compound & space group & theory & magnetization M [μB per atom] \\
\hline
copper trifluoride (CuF3) & P6_322 & r²SCAN & 0.00 \\
RhPd14Ag & Amm2 & r²SCAN & 0.43 \\
MoCrMn4 & F-43m & r²SCAN & 0.00 \\
Eu4Os6O19 & I23 & r²SCAN & 0.00 \\
HfTiMnRu & F-43m & r²SCAN & 0.17 \\
Ni11Ge2Se4 & P4mm & r²SCAN+rVV10 & 0.00 \\
MnInCl3 & C2/m & r²SCAN+U+rVV10 & 0.00 \\
Eu2MgIrO6 & P2_1/c & r²SCAN & 1.10 \\